Simulation summary

With G0W0@ωB97X-D3(BJ)//ωB97X-D3(BJ), we obtain for gaseous PCl2(NHtBu) (name: (tert-butylamino)dichlorophosphine) (remark: not checked against measurements) a binding energy of occupied level 18 (counted from the highest, with levels of like energy grouped) of 22.9 eV, a binding energy of occupied level 19 (counted from the highest, with levels of like energy grouped) of 24.6 eV, a binding energy of occupied level 20 (counted from the highest, with levels of like energy grouped) of 24.9 eV, a binding energy of occupied level 21 (counted from the highest, with levels of like energy grouped) of 26.1 eV and a binding energy of occupied level 22 (counted from the highest, with levels of like energy grouped) of 28.8 eV.